Calculated properties

Hf$_3$Pt$_4$Sb$_4$ (space group P$\bar{4}$3m, no. 215) by r²SCAN → average volume per atom 23.0 A^3/atom